Q: What does PBE+U give for monoclinic Cu$_{3}$La$_{2}$AlO$_{6}$ (C2/m) (remark: doubtful: the cell and its end members may not have kept one structure)?
A: The mixing energy relative to CuAlO$_{2}$ and CuLaO$_{2}$ in the R$\bar{3}$m structure is 118.3 meV/atom.

Q: What does DFT-PBEsol give for zircon-type YAsO4 (I41/amd)?
A: The C$_{33}$ is 318.4 GPa, the C$_{44}$ is 62.08 GPa, the Poisson's ratio (Voigt–Reuss–Hill average) is 0.318, the polycrystalline longitudinal sound velocity is 6.637 km/s, the polycrystalline transverse sound velocity is 3.429 km/s and the θ$_{D}$^el is 485.0 K.